InSc₂N₃ (Immm), (001) surface, slab thickness = 19.4 Å by PBE -> electron affinity 3.20 eV
phenacite-type Ge₃N₄, Si at the Ge position, site fraction 1/12 by vdW-DF-cx (remark: doubtful: it includes the strain energy of another functional's geometry) -> substitution energy E_sub -2.60 eV
Ga2NP (P3m1) by PW91 -> average DOS within approximately ±0.4 eV of the Fermi level 0.072 states/eV per atom
BiSb₇Te₃Se₃ (Cm) by PBE -> mean atomic volume 31.6 Å^3/atom
Nb₂Ta₂HfC₅ (Cm), (010) surface, slab thickness = 8.9 Å by PBEsol -> mean NN distance 2.140 Å, separation of the film's two opposite outermost atomic planes 6.804 Å, separation of the closest pair of atoms 2.043 Å
InSbTe₃ (R3m), freestanding sheet, 3 ML by LDA (remark: doubtful) -> WF 4.77 eV
LaLuAl2O6 (I-42m) by RPBE+D3 -> directionally averaged hole effective mass (harmonic mean) 1.120 m₀
ordered Sn₀.₅Ge₀.₅ (Pmma) by LDA -> mean atomic volume 27.3 Å^3/atom
Si₃CGe₂ (Imm2), (100) surface, slab thickness = 7.2 Å by PBEsol -> WF 4.82 eV
GaFe₃, slab cut parallel to the (111) plane, ~8 Å thick by RPBE -> average DOS within approximately ±0.2 eV of the Fermi level 0.890 states/eV per atom, spin polarization P close to the Fermi level -57.02 %, maximum site-projected spin moment 2.561 μ_B
rock-salt CrN (Fm-3m), (110) surface, slab thickness = 4.3 Å by RPBE (remark: not the ground state; doubtful: it includes the strain energy of another functional's geometry) -> γ_surf 1.71 J m-2
TaGe₂ (P6₂22), (0001) surface, slab thickness = 11.2 Å by PBEsol -> WF 4.39 eV
Li₂O (Fm-3m), (111) surface, slab thickness = 13.2 Å by HSE06@PBE -> ionization energy 5.21 eV
diamond cubic Si (Fd-3m), (111) surface, 18.8-Å-thick slab passivated with hydrogen by LDA -> ionization energy 4.64 eV
BaSi₂ (P6/mmm) by LDA -> average DOS within approximately ±0.2 eV of the Fermi level 0.561 states/eV per atom
HfSnPbCaO₆ (Pmm2) by PBEsol (remark: doubtful: the cell and its end members may not have kept one structure) -> enthalpy of mixing ΔH_mix from the P4mm end members Pb₂SnHfO₆ and Ca₂SnHfO₆ 0.397 meV per atom